Mn3Cr9S16 in R3m
functional: DFT-HSE06
calculated band gap: 1.11 eV

SrMg2N2 in P-3m1
functional: GW (G₀W₀@r2SCAN)
calculated band gap: 3.36 eV

Fe2ScTiO6 in R3
functional: DFT-HSE06
calculated band gap: 1.53 eV

Ag2TiV2S6 in C2/m
functional: DFT-HSE06
calculated band gap: 0.61 eV

La2AgCuO2S2 in P-4m2
functional: DFT-HSE06
calculated band gap: 2.60 eV

Mg3HfRh4 in R-3m
functional: DFT-r2SCAN
calculated band gap: 0.00 eV

C26H32N2O13 in C2
functional: DFT-HSE06
calculated band gap: 4.57 eV

ScPd4Ag in C2/m
functional: DFT-r2SCAN
calculated band gap: 0.00 eV

La5AgS8 in I-4
functional: DFT-r2SCAN
calculated band gap: 1.86 eV

NbAgGa2 in P4/mmm
functional: DFT-r2SCAN
calculated band gap: 0.00 eV

CsAgOsBr6 in P312
functional: r2SCAN+rVV10
calculated band gap: 0.26 eV

Zn5In2S8 in I-4m2
functional: GW (G₀W₀@r2SCAN)
calculated band gap: 2.96 eV
observed: Zn5In2S8 (hexagonal): band gap = 2.84 eV

YAuSnSeS2 in Cmcm
functional: DFT-HSE06
calculated band gap: 0.92 eV

Ce2PaHfN4 in P2/m
functional: DFT-HSE06
calculated band gap: 0.00 eV

C12H6N4O2S2 in P2_1/c
functional: DFT-HSE06
calculated band gap: 2.76 eV

GdPoCl in P4/nmm
functional: DFT-HSE06
calculated band gap: 0.89 eV